Calculated properties

crystal; space group; method; result
L12 Pd3V; -; r2SCAN; average formation energy E_f for a vacancy set 1.39 eV
SnIr4Mg3; #229; r2SCAN; E_f -0.41 eV/atom